DFT results

With ωB97M-V/SMD//B3LYP-D4, we obtain for transition state 3 in the aqueous-phase Ga–As scission of the GaAs model cluster Ga(OH)2(H2O)-AsH2 by HF (1 further explicit water, etchant at 1 mol/L, a path on which the metal first binds the new group; at this point: Ga-As breaks) a Wiberg bond order (WBO) of the gallium–arsenic bond to the leaving group of 0.08, an IAO partial charge of the central Ga of 1.40 e and an IAO-derived partial atomic charge on the As being displaced of 0.13 e.